First-principles data

[DFT (r2SCAN)] Sr3Au3In8 (C2/m, no. 12): average Bader volume of Sr = 19.9 Å^3, average Bader volume of Au = 29.6 Å^3, average Bader volume of In = 26.1 Å^3
[r2SCAN+rVV10] CsZnScSe3 (Cmcm): E(VB) − E(VB−1) = 0.02 eV
[DFT (r2SCAN)] Ti2FeGa (P4/mmm, no. 123): highest ν_NQR(Ga) = 6.84 MHz
[DFT (r2SCAN)] Y2Sn3 (P4/m, no. 83): ratio of absorption cross-section to particle volume for a small sphere suspended in water at wavelengths of 400 to 700 nm = 14 μm²/μm³, ratio of absorption cross-section to particle volume for a small sphere suspended in water at wavelengths of 700 to 1350 nm = 4.1 μm²/μm³
[r2SCAN+rVV10] Y5In2Bi2 (Cmce, no. 64): EFG tensor eigenvalue V_zz for In = 10.0 ×10²¹ V/m², η_Q(In) = 0.12, magnitude of e²qQ/h at the In site = 187 MHz, highest ν_NQR(In) = 31.1 MHz, EFG tensor eigenvalue V_zz for Bi = 5.43 ×10²¹ V/m², η_Q(Bi) = 0.88
[r2SCAN+rVV10 shifted to the HSE06 gap] C18H13Cl2N3OS (P-1): static refractive index n(0) = 1.87, ion-clamped dielectric constant = 3.51, RI at 589 nm = 1.94, birefringence in the long-wavelength limit = 0.564, refractive-index anisotropy at 589 nm = 0.663, Abbe coefficient = 16
[DFT (r2SCAN)] SrCa2Pd9 (R-3m, no. 166): lightness (L*) = 81, redness (a*) = 0.00, b* = 7, C* (CIELAB color) = 7
[r2SCAN+rVV10] Ba5Bi5Sb2 (C2/m, no. 12): nearest-neighbour Bi–Sb distance = 3.06 Å, Bi–Bi nearest-neighbor distance = 3.28 Å, nearest-neighbour Ba–Bi distance = 3.53 Å, nearest-neighbour Ba–Sb distance = 3.57 Å
[DFT (r2SCAN)] TiMn3 (Cm, no. 8): magnetic moment = 0.0 Bohr magnetons per atom
[DFT (r2SCAN)] Ca2Zn7 (R-3m): Zn–Zn nearest-neighbor distance = 2.59 Å, nearest-neighbour Ca–Zn distance = 3.12 Å
[r2SCAN+rVV10] BiIn2GaSe6 (C2/c, no. 15): ΔE_f = -0.6 eV per atom
[DFT (r2SCAN)] ScZr3Sn2C2 (P3m1, no. 156): average net Bader charge per Sc atom = 1.60 e, average net Bader charge per Zr atom = 1.62 e, average net Bader charge per Sn atom = -1.01 e, average net Bader charge per C atom = -2.23 e